First-principles data

formula; system; theory; remark; core-level Zr 3d5/2 binding-energy shift (relative to the substrate's own line) [eV]
hydroxylated monoclinic ZrO2(-111) surface (4.5 bridging OH/nm²); "surface Zr atom (bonded to 6 O, and to C of the adsorbate; 1.8 Å below the adsorbate-free surface's top heavy atom) beside intact adsorbed AlEt3, adsorption density 0.75 nm⁻²"; HSE06 ΔSCF on r2SCAN+rVV10 geometries; "its lab check passed, but had no case like this; a bond of the surface opens; less sure, as electrons probably drifted into a level that the hole pulls down; less sure for a transition metal in a compound"; 0.07